RPBE//rev-vdW-DF2 run on CHNH* → CNH* + H* on the Mo/N-terminated β-Mo₂N(001) surface (remark: not checked against measurements; the program warned about an electronic state) finished: reaction energy with each species adsorbed separately = 0.12 eV
r2SCAN+rVV10//rev-vdW-DF2 run on CH₃NH₂(ads) → CH₂NH₂(ads) + H(ads) on the Co(0001) surface (remark: not checked against measurements) finished: reaction energy with each species adsorbed separately = 0.06 eV
r2SCAN+rVV10 run on α-cristobalite SiO₂(101) terminated by 4.9 non-geminal single silanol groups per nm², reaction O-GaMe2* → O-Ga(CH2)* + CH4 (hydrogen transfer between ligands; following O-H* + GaMe3 → O-GaMe2* + CH4; the grafted Ga is bonded to one O and one OH of the surface), A = 1.63 nm² per surface cell (remark: not checked against measurements; other bonds change too) finished: energy of reaction to the separated products = -0.30 eV, reaction energy ΔE before by-product desorption, products adsorbed = -0.45 eV, desorption energy of the gaseous product = 0.14 eV
rev-vdW-DF2 run on reaction AlCl* → Al* + Cl* on Al/Ni-terminated NiAl(110) precovered with 10.7 O per nm², in-plane cell area 0.94 nm² (remark: this method puts whole depositions too far uphill; the surface itself rearranges) finished: reaction energy with each species adsorbed separately = 1.35 eV
RPBE//rev-vdW-DF2 run on the reaction SiFCH3* → SiCH3* + F* on Ru(0001) (remark: not checked against measurements) finished: reaction energy with each species adsorbed separately = 0.57 eV
RPBE//rev-vdW-DF2 run on CCOH(ads) → CCO(ads) + H(ads) on the Cu(111) surface (remark: not checked against measurements) finished: reaction energy with each species adsorbed separately = -1.13 eV
rev-vdW-DF2//r2SCAN+rVV10 run on otherwise clean Ge(001)-2×1, strained by −3.0% in its plane, reaction H* + H* → H2(g) (recombinative desorption) at the two atoms of one dimer (Ge-H and Ge-H), 2.41 nm² cell (remark: not checked against measurements; other bonds change too; the surface rearranged as it relaxed) finished: energy of reaction to the separated products = 0.78 eV, reaction energy ΔE before by-product desorption, products adsorbed = 0.71 eV, desorption energy of the gaseous product = 0.07 eV
RPBE//rev-vdW-DF2 run on the reaction CH3NH* → CH3N* + H* on Al-terminated Al3Ti(110) (remark: not checked against measurements) finished: reaction energy with each species adsorbed separately = 0.19 eV
optB88-vdW//r2SCAN+rVV10 run on clean (110) surface of tungsten, reaction HfI4 → HfI3* + I* at a full inhibitor layer of pyridine (bound by pyridine → C5H4N* + ½ H2; 4.7 per nm²), less one molecule per cell,, A = 1.48 nm² per cell (remark: not checked against measurements; the inhibitors move aside, over an unknown barrier) finished: ΔEr for forming the adsorbed products from the non-interacting reactants = -1.94 eV
optB88-vdW//rev-vdW-DF2 run on dissociation of adsorbed BHOC(CH₃)(CHC(CH₃)(O)) into adsorbed BOC(CH₃)(CHC(CH₃)(O)) and an adsorbed H atom on the (110) surface of Mo (remark: not checked against measurements) finished: reaction energy with each species adsorbed separately = 0.07 eV
r2SCAN+rVV10//rev-vdW-DF2 run on bond cleavage in NH₃* yielding NH₂* and H* on the (111) facet of Ir after preadsorption of 1.2 C5H4Et per nm², in-plane cell area 1.61 nm² (remark: not checked against measurements) finished: reaction energy with each species adsorbed separately = 0.36 eV
optB88-vdW//rev-vdW-DF2 run on the reaction Ti(NH)I4* → TiI4* + NH* on N/Ti-terminated TiN(100) (remark: this method puts whole depositions too far uphill; an adsorbed state has a lower form, perhaps behind a barrier) finished: reaction energy with each species adsorbed separately = 2.16 eV
optB88-vdW//rev-vdW-DF2 run on dissociation of adsorbed CHNH into adsorbed HCN and H on the Ni/Si-terminated NiSi(111) surface (remark: not checked against measurements) finished: reaction energy with each species adsorbed separately = -0.25 eV
rev-vdW-DF2 run on reaction (Cp)* → CHCHCHCHCH* on Rh(111) precovered with 3.0 I per nm², in-plane cell area 1.01 nm² (remark: not checked against measurements) finished: reaction energy with each species adsorbed separately = 0.49 eV
rev-vdW-DF2 on r2SCAN+rVV10 geometries run on non-crystalline Y₂O₃, reaction Y-O + HF → Y-F + H-O of one molecule with one Y-O bond, lowest-lying among such bonds considered (remark: the same calculation in r2SCAN+rVV10 missed its lab check on reaction energies; a learned potential made the glass; the search is unsure in glasses with a metal; the attacked bond doesn't fully break) finished: ΔE_rxn (vs. free molecule + empty glass, negative = favourable) = -2.23 eV
r2SCAN+rVV10 run on Si(111) whose top-layer Si atoms each carry one Cl, etch step Cl(g) → Cl (on the site's own Si), with the surface's Si-Si and Si-Si (the named bond) parted (the first reaction of Cl• near the Si-Si back bond of (*Si)2SiCl2; once the site has reacted with 1 Cl2), surface area of 1.15 nm² per cell (remark: not checked against measurements; an adsorbed atom starts beneath the surface; includes the strain of a crowded layer; its electronic state is in doubt; without the halogen atom's spin-orbit coupling) finished: energy of the product relative to the separated reactants = -2.64 eV
r2SCAN+rVV10 run on NH₂/NH-terminated amorphous Si₃N₄ (4.3 NH₂/nm², 4.3 NH/nm²), reaction [C3H4F3S]* + MoO2Cl2 → Cl* + [C3H4F3S]MoO2Cl at a full inhibitor layer of CF3C2H4SH (bound by CF3C2H4SH + NH2* → C3H4SF3* + NH3; 3.4 per nm²), less one molecule per cell,, A = 1.16 nm² per cell (remark: not checked against measurements; its edge-sharing tetrahedra may be unusually reactive; one patch of a glass that a learned potential made; the reference layer relaxed to a lower form; the slab has a lower form) finished: energy of the separated products relative to the separated reactants = 0.39 eV
RPBE//rev-vdW-DF2 run on the reaction SiOH* → OH* + Si* on Ru/Si-terminated CsCl-type RuSi(110) (remark: not checked against measurements) finished: reaction energy with each species adsorbed separately = 1.14 eV
rev-vdW-DF2 run on CH₃NH(ads) → CH₃N(ads) + H(ads) on Si-terminated tetragonal MoSi₂(112) (remark: not checked against measurements) finished: reaction energy with each species adsorbed separately = -0.17 eV
r2SCAN+rVV10//rev-vdW-DF2 run on CCHCHCHCCHC* → CCHCHCHC* + CHC* on Ni(111) (remark: not checked against measurements) finished: reaction energy with each species adsorbed separately = -0.10 eV
ωB97M-V//r2SCAN+rVV10 run on amorphous Al₂O₃ with 7.2 OH/nm², reaction C4H7O2* + H* → nPrCOOH at a full inhibitor layer of butanoic acid (bound by nPrCOOH + OH* → C4H7O2* + H2O; 4.5 per nm²), A = 1.11 nm² per cell (remark: r2SCAN+rVV10 missed its lab check on layers' densities and losses; one patch of a glass that a learned potential made; other bonds change too; the slab has a lower form) finished: reaction energy including product desorption = 2.50 eV, desorption energy of the gaseous by-product = 1.44 eV
r2SCAN+rVV10//rev-vdW-DF2 run on elementary step CCHCC* → CHC* + C2* on IrAl(110) with mixed Al/Ir termination (remark: not checked against measurements) finished: reaction energy with each species adsorbed separately = -0.38 eV
optB88-vdW//rev-vdW-DF2 run on the reaction SiICH3* → SiCH3* + I* on Si-terminated TiSi(210) (axes b < c < a) (remark: not checked against measurements) finished: reaction energy with each species adsorbed separately = 0.18 eV
r2SCAN+rVV10//rev-vdW-DF2 run on BO* + * → B* + O* on Al/Sc-terminated Al₃Sc(111), with * a surface site (remark: not checked against measurements; the surface itself rearranges; an adsorbed atom has sunk below the surface) finished: reaction energy with each species adsorbed separately = -1.00 eV